Q: What does r2SCAN give for ScAlTeO6 (P-31c)?
A: The static dielectric constant ε$_0$ is 13.4.

Q: What does r2SCAN give for Ba$_4$C$_3$Cs$_3$F$_5$O$_9$ (P6$_3$mc, hexagonal) (remark: has imaginary modes)?
A: The static dielectric constant ε$_0$ is 10.5.

Task: estimate the r2SCAN and r2SCAN+rVV10 result for Cs3BS3 (P21/c).
Answer: static dielectric constant ε$_0$ 7.3

Task: estimate the r2SCAN result for Al$_3$CuP$_2$Se$_2$ (P-4m2, tetragonal).
Answer: static dielectric constant ε$_0$ 9.2